{"compound": "Co2Si", "space_group": "Fm-3m", "system": "(001) in-plane biaxial strain of -1%", "method": "DFT (r2SCAN)", "lowest optical-branch frequency at the BZ center (negative for an imaginary mode) [1/cm]": 239.9}
{"compound": "Ba2PdCuSb2", "space_group": "P-6m2", "method": "PET-OMAD-S (machine-learned potential)", "lowest optical-branch frequency at the BZ center (negative for an imaginary mode) [1/cm]": 53.62}
{"compound": "ordered Cd0.25Hg0.5Zn0.25Te", "space_group": "R3m", "method": "WC", "atomic volume [Å3/atom]": 33}
{"compound": "MoPd6Zn", "space_group": "P4/mmm", "method": "MACE-MPA-0 (machine-learned potential)", "polycrystalline shear modulus in the Voigt-Reuss-Hill approximation [GPa]": 77.09, "VRH Young's modulus [GPa]": 201.8, "elastic stiffness coefficient c11 [GPa]": 252.1, "elastic stiffness coefficient c12 [GPa]": 144.6, "elastic stiffness coefficient c13 [GPa]": 139.1, "elastic stiffness coefficient c33 [GPa]": 234.7}
{"compound": "Cu2ZnSnS2Se2", "space_group": "C2", "method": "optB88-vdW", "ΔHf [eV/atom]": -0.5}
{"compound": "Y2FeZnC", "space_group": "P4/mmm", "method": "DFT (LDA)", "density of states within about 0.4 eV of the Fermi energy [states/eV per atom]": 0.494}
{"compound": "Ga2AlPSb2", "space_group": "P3m1", "system": "+2% biaxial strain in the (10-10) plane", "method": "DFT (PBEsol)", "lowest optical-branch frequency at the BZ center (negative for an imaginary mode) [1/cm]": 44.07}
{"compound": "Ag2ZnSiSTe3", "space_group": "Cm", "method": "DFT (r2SCAN)", "atomic volume [Å3/atom]": 27}
{"compound": "CaZnP", "space_group": "C2/m", "system": "under uniaxial strain of +3% in the [010] direction, other dimensions fixed", "method": "HSE12s", "lowest optical-branch frequency at the BZ center (negative for an imaginary mode) [1/cm]": 122.3}
{"compound": "FePt2Hg", "space_group": "P4/mmm", "system": "lattice parameters set to FePt2Zn values", "method": "HISS", "calculated bandgap energy [eV]": 0.0}
{"compound": "BrF5", "space_group": "Cmc21", "method": "TASK", "calculated minimum direct band gap [eV]": 4.859}
{"compound": "ZrMoGe2Sb2", "space_group": "P4mm", "method": "PET-MAD-S 1.6 (machine-learned potential)", "elastic stiffness coefficient c44 [GPa]": 87.71, "νH": 0.214, "polycrystalline longitudinal sound velocity [km s⁻¹]": 5.006, "polycrystalline transverse sound velocity [km s⁻¹]": 3.020, "Debye temperature derived from elastic moduli [K]": 369.0}
{"compound": "ordered Hf0.25Ti0.25Zr0.5S1.5Se0.5", "space_group": "Cm", "method": "rVV10", "reciprocal of the direction-averaged inverse hole effective mass [mₑ]": 0.632, "polycrystalline shear modulus in the Voigt-Reuss-Hill approximation [GPa]": 22.50, "VRH Young's modulus [GPa]": 56.45, "highest Gamma-point phonon wavenumber of the calculated cell [1/cm]": 320.0, "νH": 0.255}
{"compound": "CaGeN2", "space_group": "I-42d", "method": "PET-OMat-S (machine-learned potential)", "ΔHf [eV/atom]": -0.7}
{"compound": "TiCo3Zn2", "space_group": "P4/mmm", "method": "hybrid DFT (HSE06)", "elastic stiffness coefficient c33 [GPa]": 270.6, "elastic stiffness coefficient c44 [GPa]": 119.0, "νH": 0.259, "polycrystalline longitudinal sound velocity [km s⁻¹]": 6.207, "polycrystalline transverse sound velocity [km s⁻¹]": 3.538, "Debye temperature derived from elastic moduli [K]": 513.2}
{"compound": "Ti2N", "space_group": "P-3m1", "system": "+1.2% [11-20]/[1-100] shear strain", "method": "GFN1-xTB (tight binding)", "lowest optical-branch frequency at the BZ center (negative for an imaginary mode) [1/cm]": 173.3}
{"compound": "IrBiS", "space_group": "P213", "method": "DFT (PBEsol)", "lowest optical-branch frequency at the BZ center (negative for an imaginary mode) [1/cm]": 80.98, "Δn (ne − no)": 0.000}
{"compound": "AgCd2AlS4", "space_group": "I-42m", "method": "AK13", "reciprocal of the direction-averaged inverse hole effective mass [mₑ]": 2.018}
{"compound": "HfPtSe2Te2", "space_group": "Pm", "method": "r2SCAN+D3(BJ)", "ΔHf [eV/atom]": -0.8}
{"compound": "Zn3Ge", "space_group": "Pm-3m", "method": "r2SCAN+D3(BJ)+SOC", "atomic volume [Å3/atom]": 15}
{"compound": "AlB3As2P2", "space_group": "Fmm2", "method": "DFT (LDA)", "bulk elastic modulus [GPa]": 129}
{"compound": "Ca4MgTe3S2", "space_group": "Imm2", "method": "DFT (LDA)", "atomic volume [Å3/atom]": 26}
{"compound": "VSbO5", "space_group": "P4/nmm", "method": "HSE06+D3", "lowest optical-branch frequency at the BZ center (negative for an imaginary mode) [1/cm]": -77.79}
{"compound": "Cd3Se2S", "space_group": "Cmc21", "method": "DFT (r2SCAN)", "mean bond length at the Se site for 4-fold coordination [Å]": 2.655}
{"compound": "CaSn2S3", "space_group": "P-3m1", "method": "WC", "electron band mass [mₑ]": 0.20}
{"compound": "Hf2N2Te", "space_group": "Immm", "method": "DFT (PBEsol)", "atomic volume [Å3/atom]": 19}
{"compound": "FrAgF5", "space_group": "C2/m", "system": "+2% biaxial strain in the (010) plane", "method": "r2SCAN+SOC", "density of states within about 0.2 eV of the Fermi energy [states/eV per atom]": 0.074}
{"compound": "GaBr2", "space_group": "C2/m", "method": "DFT (LDA)", "remark": "doubtful: it relaxed to a cell whose proportions differ from the given one's by over 8%", "lowest optical-branch frequency at the BZ center (negative for an imaginary mode) [1/cm]": 30.05}
{"compound": "CaMnCr4Se8", "space_group": "F-43m", "system": "uniaxial [111] strain of -1%", "method": "hybrid DFT (HSE06)", "highest spin moment of any atom [Bohr magnetons]": 4.550, "energy relative to the unstrained structure [meV/atom]": 0.512, "uniaxial stress (tension positive) [GPa]": -0.704}
{"compound": "LaPtAuIn", "space_group": "R3m", "method": "LDA (VWN)", "density of states within about 0.2 eV of the Fermi energy [states/eV per atom]": 0.569, "mean magnitude of the group velocity on the Fermi surface [10⁵ m/s]": 5.749}
{"compound": "SnC", "space_group": "P42/mnm", "system": "uniaxial [001] strain of -0.5%", "method": "r2SCANh", "calculated minimum direct band gap [eV]": 1.841}
{"compound": "BaBiSbO6", "space_group": "P312", "method": "DFT (PBEsol)", "elastic stiffness coefficient c33 [GPa]": 90.36, "elastic stiffness coefficient c44 [GPa]": 31.61, "νH": 0.314, "polycrystalline longitudinal sound velocity [km s⁻¹]": 4.543, "polycrystalline transverse sound velocity [km s⁻¹]": 2.367, "Debye temperature derived from elastic moduli [K]": 309.6}